First-principles data

ordered Al<sub>0.5</sub>In<sub>1.5</sub>O<sub>3</sub> (R3, rhombohedral) by PBE -> cell length a 5.392 angstrom, unit-cell parameter c 14.26 angstrom, mass density 6.485 g/cm^3, mean nearest-neighbour distance 2.017 angstrom, shortest In–neighbor distance in the first coordination shell 2.131 angstrom, longest In bond length in the first coordination shell 2.309 angstrom
ordered GaSe<sub>0.5</sub>S<sub>0.5</sub> (P-6m2, hexagonal) by PBE+D3(BJ) -> cell length a 3.680 angstrom, unit-cell parameter c 15.66 angstrom, mass density 4.529 g/cm^3, mean nearest-neighbour distance 2.406 angstrom